First-principles data

compound  system  theory  remark  quadrupole coupling C_Q of ¹⁷O [MHz]
a-InGaZnO4 model prepared by cooling at 270 K/ps  O atom (bonded to 2 In, 1 Ga and 1 Zn; 2.57 Å from the defect) at an O vacancy (charge +2; the missing O was bonded to 2 In and 1 Zn; nearest metals Zn at 2.0 Å, In at 2.0 Å, In at 2.6 Å, Ga at 3.1 Å and Ga at 3.2 Å)  LAK on r2SCAN geometries  such values missed their lab check; a learned potential made the glass  3.40